Simulation summary

Within LDA, Si2CGe (space group #31) (biaxial ε_∥ = -1.5%, (001) plane) is found to have an electronic density of states near the Fermi level (within about 0.2 eV) of 0.128 states/eV per atom.
Within PBEsol, Al2Ga4InYN8 (space group #6) (under uniaxial strain of -1.2% in the [100] direction) is found to have a distance from yttrium to the furthest atom in its first coordination sphere of 2.225 Å and a mean lateral strain ε_lat of 0.356 %.
Within SevenNet-l3i5 (machine-learned potential), ZrPbO3 (space group #221) (under 5 GPa) is found to have a longitudinal wave velocity of the polycrystalline aggregate of 5.915 km s⁻¹, a polycrystalline transverse sound velocity of 3.132 km s⁻¹ and a θ_D from the mean sound velocity of 427.6 K.
cubic GaV4S8 was studied in PBEsol, where its ΔH_f equals -0.99 eV atom⁻¹.
Within GFN1-xTB (tight binding), TiO2 (space group #154) (biaxial ε_∥ = +1.5%, (0001) plane) is found to have a strain energy of 1.409 meV/atom and a mean in-plane stress σ_∥ (positive = tensile) of 0.888 GPa.
Within SevenNet-l3i5 (machine-learned potential), BiKF4 (space group #166) is found to have a Hill-averaged shear modulus G_H of 20.64 GPa, a Hill-averaged Young's modulus of 53.17 GPa, an elastic modulus C11 of 80.40 GPa, an elastic modulus C12 of 40.82 GPa, an elastic modulus C13 of 21.06 GPa and an elastic modulus C33 of 59.74 GPa.
Within optB88-vdW, ReMo3Se8 (space group #25) is found to have a ΔH_f of -0.51 eV atom⁻¹.
Within PBEsol, W4TaZrN6 (space group #156) is found to have a cell length a of 2.922 Å, a c-axis length of 16.77 Å, a crystal density of 14.62 g/cm³, an avg. NN distance r_NN of 2.156 Å, a shortest Ta–X distance (X in the first shell) of 2.196 Å and a distance from tantalum to the furthest atom in its first coordination sphere of 2.203 Å.
Zn2SSe (space group #156) was studied in r2SCAN+D3(BJ), where its atomic volume equals 20.8 Å^3/atom.
Within PBEsol, TiCu4S4 (space group #121) is found to have an electron effective mass of 0.78 m0.
V2SeS (space group Pmmn) (+1.6% biaxial strain in the (010) plane, other dimensions held) was studied in PBEsol, where its calculated band gap E_g equals 0.00 eV.
Within PBEsol, Al2ScLuO6 (space group #123) (under 6 GPa) is found to have an atomic volume of 9.4 Å^3/atom.
MnP-type CoAs (+3% biaxial strain in (001), no Poisson relaxation) was studied in PBE (remark: doubtful), where its strain energy equals 26.03 meV/atom.
TaNb3As2Bi2 (space group #8) was studied in r²SCAN (remark: doubtful: it includes the strain energy of another functional's geometry), where its ΔH_f equals -0.22 eV atom⁻¹.
MoTiN (space group #119) (under uniaxial strain of +1% in the [001] direction) was studied in PBEsol, where its cell length a equals 4.194 Å, its c-axis length equals 8.031 Å, its crystal density equals 7.423 g/cm³, its avg. NN distance r_NN equals 2.067 Å, its shortest Mo–X distance (X in the first shell) equals 2.061 Å and its distance from molybdenum to the furthest atom in its first coordination sphere equals 2.097 Å.
SnGe2O6 (space group #21) was studied in HSE03, where its calculated band gap E_g equals 4.03 eV.
NbHfSrBaO6 (space group #216) was studied in PBEsol, where its ΔH_f equals -3.21 eV atom⁻¹.
VTaO5 (space group #11) (biaxial ε_∥ = +1%, (100) plane) was studied in PBE, where its cell length a equals 3.939 Å, its unit cell dimension b equals 3.783 Å, its c-axis length equals 12.62 Å, its crystal density equals 5.508 g/cm³, its avg. NN distance r_NN equals 1.816 Å and its shortest V–X distance (X in the first shell) equals 1.606 Å.
Within PBE, orthorhombic perovskite PbBaO3 is found to have a calculated direct gap E_g,dir of 0.232 eV.
Within PBEsol, Al3P2As (space group #156) is found to have an electron effective mass of 0.32 m0.
1T-HfS2 (biaxial ε_∥ = -1.5%, (0001) plane) was studied in PBE+D3(BJ), where its calculated direct gap E_g,dir equals 1.721 eV.
Within PET-MAD-S 1.6 (machine-learned potential), Pb4Nb2C3Ge3 (space group #156) (remark: doubtful: it relaxed to a cell whose proportions differ from the given one's by over 8%; without LO-TO splitting) is found to have a highest optical phonon frequency at Γ of 699 cm-1.
Within PBE, HgZn5Se2Te4 (space group #156) is found to have a lowest optical-branch frequency at the BZ center (negative for an imaginary mode) of 19.71 cm-1.
Within PBE, Sn2GeSi (space group #25) (under uniaxial strain of -0.5% in the [001] direction) is found to have a cell length a of 4.292 Å, a unit cell dimension b of 4.352 Å, a c-axis length of 6.160 Å, a crystal density of 4.881 g/cm³, an avg. NN distance r_NN of 2.585 Å and a shortest Ge–X distance (X in the first shell) of 2.516 Å.
Within LDA, Bi4Mn2AlCa (space group #25) (remark: doubtful) is found to have an electronic density of states near the Fermi level (within about 0.2 eV) of 0.719 states/eV per atom.
BAl3Sb4 (space group #25) was studied in CHGNet 0.3.0 (machine-learned potential), where its atomic volume equals 25.9 Å^3/atom.
A sheet of Sn2STe (+1% biaxial strain in its plane) was studied in LAK, where its strain energy equals 1.806 meV/atom and its mean normal membrane stress (tension positive) equals 0.569 N/m.
GeSiC2 (space group #156) was studied in PBE (remark: doubtful: it includes the strain energy of another functional's geometry), where its ΔH_f equals 0.09 eV atom⁻¹.
MoWS2Se2 (space group #8) (strained +2.4% in shear between [010] and [001]) was studied in PBE+D3(BJ), where its lowest optical-branch frequency at the BZ center (negative for an imaginary mode) equals 117.1 cm-1, its mean clamped-ion dielectric constant equals 13.34 and its direction-averaged n(0) equals 3.652.
NaRb3H4 (space group Pmmm) (Pmmm order) was studied in PBE, where its atomic volume equals 24.4 Å^3/atom.
Within PBE, Au is found to have an electronic density of states near the Fermi level (within about 0.2 eV) of 0.292 states/eV per atom, a mean carrier speed at the Fermi energy of 13.29 10⁵ m/s, a Hill-averaged shear modulus G_H of 19.84 GPa, a Hill-averaged Young's modulus of 56.84 GPa, an elastic modulus C11 of 155.7 GPa and an elastic modulus C12 of 132.8 GPa. Experimentally, it has a shear modulus of 27 GPa (fcc), a Young's modulus of 80 GPa (fcc, 293 K), a C11 of 186 GPa (fcc, single crystal, 298 K) and a C12 of 157 GPa (single crystal, 298 K, adiabatic).
ZnMnSe2 (space group #156) was studied in PBEsol, where its net spin moment equals 1.25 μB per atom.